{"formula": "AlZr₃Se", "sg": "Cmcm", "xc": "GGA-PBEsol", "heat of formation [eV atom⁻¹]": -0.70}
{"formula": "Ta2CrSe6", "sg": "C2/m", "case": "sheet, 1 layer", "xc": "rVV10", "heat of formation [eV atom⁻¹]": -0.54}
{"formula": "CuMoTi₆", "sg": "I4/mmm", "xc": "GGA-PBEsol", "heat of formation [eV atom⁻¹]": -0.05}
{"formula": "Zr4FeCu3", "sg": "P4/mmm", "xc": "PET-OMat-S (machine-learned potential)", "heat of formation [eV atom⁻¹]": -0.14}
{"formula": "ZnPt₅Rh₄", "sg": "P4/mmm", "xc": "MACE-MPA-0 (machine-learned potential)", "heat of formation [eV atom⁻¹]": -0.12}
{"formula": "Ni₂Pt₃Co₃", "sg": "Immm", "xc": "r²SCAN", "heat of formation [eV atom⁻¹]": -0.11}
{"formula": "Au₄Pd₄PtBa₃", "sg": "P2", "xc": "r²SCAN", "heat of formation [eV atom⁻¹]": -0.64}
{"formula": "Ti₄W₂VNbC₈", "sg": "C2/m", "xc": "r²SCAN", "heat of formation [eV atom⁻¹]": -0.70}
{"formula": "Ga₂TeSe₄", "sg": "C2/m", "xc": "rVV10", "heat of formation [eV atom⁻¹]": -0.39}
{"formula": "SnSrO₃", "sg": "R3̄c", "xc": "MS-B86bl", "heat of formation [eV atom⁻¹]": -2.13}
{"formula": "Sc₂GaIn₃P₆", "sg": "C222", "xc": "PET-OMAD-S (machine-learned potential)", "heat of formation [eV atom⁻¹]": -0.44}
{"formula": "Zn₄RhIrSi₂", "sg": "P6̄m2", "xc": "r2SCAN+SOC", "remark": "doubtful: it includes the strain energy of another functional's geometry", "heat of formation [eV atom⁻¹]": -0.43}
{"formula": "NiScSi₃", "sg": "Cmmm", "xc": "BEEF-vdW", "remark": "doubtful: it includes the strain energy of another functional's geometry", "heat of formation [eV atom⁻¹]": -0.57}
{"formula": "Sn₂NbZrTe₄Se₄", "sg": "Pm", "xc": "BEEF-vdW", "remark": "doubtful: it includes the strain energy of another functional's geometry", "heat of formation [eV atom⁻¹]": -0.48}
{"formula": "Cu₂PdSc₂", "sg": "I4/mmm", "xc": "r²SCAN", "heat of formation [eV atom⁻¹]": -0.52}
{"formula": "Hf₈Si", "sg": "I4/mmm", "xc": "GGA-PBEsol", "heat of formation [eV atom⁻¹]": -0.13}
{"formula": "KSbSSe", "sg": "Cm", "xc": "r²SCAN", "remark": "doubtful: it includes the strain energy of another functional's geometry", "heat of formation [eV atom⁻¹]": -0.78}
{"formula": "GaIn₄Mg₄", "sg": "Cm", "xc": "r²SCAN", "heat of formation [eV atom⁻¹]": -0.07}
{"formula": "Sn5CdTe5Se", "sg": "Cm", "xc": "PET-MAD-S 1.6 (machine-learned potential)", "heat of formation [eV atom⁻¹]": -0.33}
{"formula": "Al₁₂PtIrCo₂", "sg": "Pm", "xc": "PET-OMat-S (machine-learned potential)", "heat of formation [eV atom⁻¹]": -0.09}
{"formula": "Fe4Pt4Ni", "sg": "I4/mmm", "xc": "MACE-MPA-0 (machine-learned potential)", "heat of formation [eV atom⁻¹]": -0.14}
{"formula": "ZnNi₂Co", "sg": "P4/mmm", "xc": "r²SCAN", "heat of formation [eV atom⁻¹]": -0.10}
{"formula": "ZrAg₃NaSe₂S₂", "sg": "Cmm2", "xc": "HSE", "heat of formation [eV atom⁻¹]": -0.88}
{"formula": "Ni₃MgLi₂H₉", "sg": "P3̄m1", "xc": "HSE", "remark": "doubtful: it includes the strain energy of another functional's geometry", "heat of formation [eV atom⁻¹]": -0.26}